First-principles data

Q: What does HSE06+D3(BJ) give for N replacing S (site 2 of 2) in trigonal TaW3S2Se6 (space group P3m1, No. 156) (1 in 6) (remark: doubtful: it includes the strain energy of another functional's geometry)?
A: The substitution energy is 2.39 eV.

Q: What does mBEEF give for Pb replacing Si in orthorhombic RuPdGeSi (space group Pmn21, No. 31) (1 in 8) (remark: doubtful: it includes the strain energy of another functional's geometry)?
A: The substitution energy is 2.24 eV.

Q: What does vdW-DF2 give for cubic Ca3PBr3 (space group Pm-3m, No. 221)?
A: The mean atomic volume is 30.5 Å³/atom.

Task: estimate the r²SCAN-L result for a (11-20)-oriented rhombohedral Sc4NiCu2Ga surface (space group R-3m, No. 166) (11.4 Å film) (remark: doubtful: it includes the strain energy of another functional's geometry).
Answer: surface energy per unit area 1.31 J m-2

Q: What does optPBE-vdW give for a neutral Ir vacancy in CaIr2Zn4 (space group I4/mmm) (28-atom cell)?
A: The electronic DOS in a window of about ±0.4 eV centered on the Fermi energy is 0.537 states/eV per atom.

Q: What does LDA give for a neutral Si vacancy (site 1 of 2) in monoclinic ordered Sn0.25Si0.75O2 (space group C2, No. 5) (24-atom cell)?
A: The total magnetic moment per cell is 4 Bohr magnetons and the largest local spin magnetic moment μ_spin is 0.867 Bohr magnetons.

Q: What does OFR2 give for monoclinic Ag2Au3In (space group C2, No. 5)?
A: The calculated bandgap energy is 0.00 eV.

Q: What does r2SCAN give for tetragonal ordered LaP0.5As0.5 (space group P4/mmm, No. 123)?
A: The electronic DOS in a window of about ±0.4 eV centered on the Fermi energy is 0.109 states/eV per atom.

Q: What does vdW-DF3-opt1 give for tetragonal LaY2In (space group I-4m2, No. 119)?
A: The electronic DOS in a window of about ±0.4 eV centered on the Fermi energy is 1.222 states/eV per atom.

Q: What does TASK give for a neutral U vacancy in UCaO4 (space group R-3m) (24-atom cell)?
A: The total magnetic moment per cell is 6 Bohr magnetons and the largest local spin magnetic moment μ_spin is 0.974 Bohr magnetons.

Task: estimate the MACE-MPA-0+D3(BJ) (machine-learned potential) result for Ti replacing La (site 2 of 2) in rhombohedral La2YScO6 (space group R3, No. 146) (1 in 6).
Answer: substitution energy 1.05 eV

Q: What does TASK give for monoclinic Ge2Sb4SeTe7 (space group Pm, No. 6)?
A: The calculated largest spacing between adjacent energy levels near the Fermi level is 0.212 eV and the calculated E_LUMO − E_HOMO is 0.212 eV.

Task: estimate the HSE06 result for a (100)-oriented tetragonal Ag4Al5 surface (space group I4/mmm, No. 139) (17.1 Å film).
Answer: calculated bandgap energy 0.00 eV

Q: What does HSE06 give for Ni replacing Sn in herzenbergite (SnS) (1 in 16) (remark: doubtful)?
A: The calculated largest spacing between adjacent energy levels near the Fermi level is 1.190 eV.
Measurements on undoped SnS (Pnma) find a band gap of 1.07 eV.

Task: estimate the PBEsol result for Cl substituting for O (site 3 of 3) in La2CrO6 (space group C2/c) (1 in 24).
Answer: substitution energy 1.98 eV

Q: What does PBEsol give for Al substituting for Fe in FeB4O7 (space group Cmcm) (1 in 4)?
A: The electronic DOS in a window of about ±0.4 eV centered on the Fermi energy is 0.184 states/eV per atom, the spin polarisation in the vicinity of the Fermi level is -99.99 %, the total magnetic moment per cell is 11 Bohr magnetons and the largest local spin magnetic moment μ_spin is 3.178 Bohr magnetons.

Task: estimate the r²SCAN+D3(BJ) result for a sheet of rhombohedral As2SSe2 (space group R-3m, No. 166) (3 layers).
Answer: CBM depth below vacuum 4.49 eV

Task: estimate the HSE03+SOC result for a (110)-oriented Heusler MgPd2Sb surface (4.6 Å film).
Answer: electronic DOS in a window of about ±0.2 eV centered on the Fermi energy 0.388 states/eV per atom

Task: estimate the PBEsol result for the (110) surface of Ni2AgAl3 (space group P4/mmm) (4.1 Å film) (remark: doubtful).
Answer: electronic DOS in a window of about ±0.2 eV centered on the Fermi energy 0.510 states/eV per atom

Q: What does r2SCAN give for a neutral Al vacancy in cubic Ti7Al (space group Fm-3m, No. 225) (32-atom cell)?
A: The mean outward displacement of first-shell atoms from the defect site is 0.046 angstrom and the maximum change in position of a host atom is 0.046 angstrom.

Q: What does r2SCAN give for a neutral P vacancy in rhombohedral AsP3 (space group R3, No. 146) (36-atom cell)?
A: The mean outward displacement of first-shell atoms from the defect site is -0.198 angstrom and the maximum change in position of a host atom is 0.875 angstrom.

Q: What does r²SCAN+D3(BJ) give for Mg replacing Al in monoclinic AlSBr (space group C2/m, No. 12) (1 in 12)?
A: The length of lattice vector a is 13.93 angstrom, the unit cell dimension b is 3.720 angstrom, the c-axis lattice parameter is 6.756 angstrom, the average nearest-neighbor distance at the 4-coordinate dopant site is 2.462 angstrom and the volumetric strain based on volume per atom is -0.057 %.

Q: What does rVV10 give for a neutral Se vacancy (site 2 of 6) in trigonal ordered SnS0.8Se1.2 (space group P3m1, No. 156) (45-atom cell, from the pure elements) (remark: doubtful: it relaxed to a cell whose proportions differ from the given one's by over 8%)?
A: The defect formation enthalpy ΔHf is 0.93 eV.

Task: estimate the MACE-MPA-0 (machine-learned potential) result for a neutral Sb vacancy (5-fold site) in tetragonal Sr2Pd4SnSb3 (space group P-4m2, No. 115) (30-atom cell, from the pure elements).
Answer: defect formation enthalpy ΔHf 2.38 eV

Task: estimate the r²SCAN+SOC result for a (0001)-oriented trigonal Ir2Rh surface (space group P-3m1, No. 164) (19.8 Å film).
Answer: electronic DOS in a window of about ±0.2 eV centered on the Fermi energy 1.106 states/eV per atom

Q: What does MVS give for Pd2B (space group Pnnm)?
A: The electronic DOS in a window of about ±0.4 eV centered on the Fermi energy is 0.255 states/eV per atom.

Q: What does optB88-vdW give for a neutral Ir vacancy (site 2 of 3) in La4Ir3Cu (space group Pmm2) (32-atom cell)?
A: The electronic DOS in a window of about ±0.4 eV centered on the Fermi energy is 0.636 states/eV per atom.

Q: What does vdW-DF-C09 give for Ge replacing As in tetragonal Sr2As (space group I4/mmm, No. 139) (1 in 10) (remark: doubtful)?
A: The total magnetic moment per cell is 0.001 Bohr magnetons and the largest local spin magnetic moment μ_spin is 0.000 Bohr magnetons.

Q: What does GAM give for a (11-20)-oriented rhombohedral Ga5PAs3Sb surface (space group R3m, No. 160) (4.0 Å film)?
A: The ionization potential (IP) is 5.14 eV.

Q: What does DD-PBE0 give for tetragonal TiS2 (space group I4/m, No. 87)?
A: The calculated largest spacing between adjacent energy levels near the Fermi level is 0.677 eV and the calculated E_LUMO − E_HOMO is 0.677 eV.
In the lab, TiS2 (CdI2 type, P-3m1) shows a band gap of 0.3 eV (single crystal).

Q: What does r2SCAN give for tetragonal Cd2OSe (space group I-42d, No. 122)?
A: The C44 is 28.68 GPa, the ν (Hill average) is 0.402, the vL (polycrystal) is 3.970 km/s, the speed of sound (shear waves, polycrystal) is 1.606 km/s and the elastic Debye temperature θD is 193.9 K.

Q: What does HSE03 give for a (100)-oriented tetragonal FeIr2Rh surface (space group I4/mmm, No. 139) (5.7 Å film)?
A: The magnetic moment is 1.16 μB per atom.